AM05 run on CuAu-I-type NiMn finished: net magnetization = 0.0 μB/atom
HSEsol run on Mn5FePt2Ni8 in P-1, -3% biaxial strain in the (001) plane finished: net magnetization = 1.8 μB/atom